Computed values

According to hybrid DFT (HSE06), RhGa2 (P4/mmm) (on the lattice of CoGa2) has a density of states within about 0.2 eV of the Fermi energy of 0.289 states/eV per atom and a Fermi-surface average of v_F of 10.78 10⁵ m/s.

According to DFT (r2SCAN), Hf4Ru5Li (P4/mmm) (on the lattice of Hf4Ru5Zn) has a bulk modulus of 164 GPa.